Computed values

- CaZn2Al2, (100) film, about 8 Å thick: DFT (LDA) workfunction 4.00 eV
- VCu2 (I4/mmm), (101) surface, 9.8 Å film: DFT-r2SCAN workfunction 4.49 eV